BLYP+D3(BJ) run on Rb2PI5 [I4mm] finished: formation energy = -1.36 eV per atom
LAK run on Cr-Al compound Cr5Al [P4/mmm, No. 123] (remark: doubtful: it includes the strain energy of another functional's geometry) finished: formation energy = -0.04 eV per atom